DFT results

Within r2SCAN+rVV10, Al<sub>3</sub>Si<sub>4</sub>Sb<sub>3</sub> in Pc is found to have a ΔE<sub>f</sub> of -0.09 eV per atom.
Within r2SCAN+rVV10, Sr<sub>2</sub>MoO<sub>5</sub> in P2<sub>1</sub>2<sub>1</sub>2<sub>1</sub> is found to have a ΔE<sub>f</sub> of -2.89 eV per atom.
HgMnTe in P4/nmm was studied in r2SCAN+rVV10, where its ΔE<sub>f</sub> equals -0.32 eV per atom.
beta-cristobalite AlPO<sub>4</sub> was studied in r2SCAN meta-GGA, where its ΔE<sub>f</sub> equals -2.83 eV per atom. Experiment gives AlPO4 (phase not stated) a formation enthalpy of -1733.8 kJ/mol, or -2.9949 eV/atom (single crystal, 298 K).
Within r2SCAN meta-GGA, SrCu<sub>2</sub>RhN<sub>3</sub> in Pmm2 is found to have a ΔE<sub>f</sub> of -0.08 eV per atom.
TiAlAs<sub>2</sub> in P3m1 was studied in r2SCAN+rVV10, where its ΔE<sub>f</sub> equals -0.77 eV per atom.
Within r2SCAN meta-GGA, LaTa<sub>2</sub>NbN<sub>6</sub> in P-1 is found to have a ΔE<sub>f</sub> of -1.39 eV per atom.
Sr<sub>2</sub>CuNiCoFeN<sub>4</sub> in P2 was studied in r2SCAN meta-GGA, where its ΔE<sub>f</sub> equals -0.35 eV per atom.
Within r2SCAN meta-GGA, Pt9Si in Pmma is found to have a ΔE<sub>f</sub> of -0.14 eV per atom.
Within r2SCAN meta-GGA, PtGe<sub>3</sub> in Cmcm is found to have a ΔE<sub>f</sub> of 0.10 eV per atom.
CBi in P-3m1 (no spin) was studied in r2SCAN+rVV10, where its ΔE<sub>f</sub> equals 0.04 eV per atom.
Within r2SCAN+rVV10, RuO<sub>3</sub> in R-3c is found to have a ΔE<sub>f</sub> of -0.81 eV per atom.
NaAgSiF<sub>6</sub> in P321 was studied in r2SCAN meta-GGA, where its ΔE<sub>f</sub> equals -2.90 eV per atom.
Sb<sub>2</sub>B<sub>4</sub>O<sub>8</sub>(C<sub>2</sub>O<sub>4</sub>) in P2<sub>1</sub>/c was studied in r2SCAN+rVV10, where its ΔE<sub>f</sub> equals -1.86 eV per atom.
Within r2SCAN meta-GGA, VCrB2 in Amm2 is found to have a ΔE<sub>f</sub> of -0.67 eV per atom.
Within r2SCAN+U, CrMoF7 in P21 is found to have a ΔE<sub>f</sub> of -2.85 eV per atom.
Within r2SCAN+rVV10, Sn<sub>2</sub>MoO<sub>7</sub> in P2<sub>1</sub>/c is found to have a ΔE<sub>f</sub> of -1.97 eV per atom.
Bi<sub>2</sub>TaO<sub>5</sub> in P-1 was studied in r2SCAN+rVV10, where its ΔE<sub>f</sub> equals -2.11 eV per atom.
Within r2SCAN meta-GGA, VWCr2 in P-3m1 is found to have a ΔE<sub>f</sub> of -0.02 eV per atom.
Ti<sub>6</sub>IrCu in P4/mmm was studied in r2SCAN meta-GGA, where its ΔE<sub>f</sub> equals -0.25 eV per atom.
LaSmSiO5 in P212121 was studied in r2SCAN meta-GGA, where its ΔE<sub>f</sub> equals -3.52 eV per atom.
Within r2SCAN+U+rVV10, Hg<sub>2</sub>MnF<sub>6</sub> in P-1 is found to have a ΔE<sub>f</sub> of -2.06 eV per atom.
Within r2SCAN meta-GGA, V<sub>3</sub>In<sub>2</sub>Sn<sub>5</sub> in Fmm2 is found to have a ΔE<sub>f</sub> of 0.14 eV per atom.
Mn<sub>5</sub>PtAs<sub>2</sub> in P4/nmm was studied in r2SCAN+rVV10, where its ΔE<sub>f</sub> equals -0.46 eV per atom.